DFT results

We ran r2SCAN on a C dangling bond (backed by three Si, a C adatom over a second-layer C) with added F near the interface of SiO2 on the polar faces of 4H-SiC (d = 0.4 Å into a-SiO2 from interface 1, 4H-SiC(0001) Si face / a-SiO2) (remark: one site in one model; the site was built around H, so may be tight; a lower structure may be missing; not checked against measurements) and found that its binding energy (positive if bound) relative to interstitial F 7.3 Å into the 4H-SiC (Fermi level at the VBM of 4H-SiC) is 2.72 eV, its binding energy (positive if bound) relative to interstitial F 7.3 Å into the 4H-SiC (Fermi level at mid-gap of 4H-SiC) is 4.10 eV and its binding energy (positive if bound) relative to interstitial F 7.3 Å into the 4H-SiC (Fermi level at the CBM of 4H-SiC) is 3.50 eV.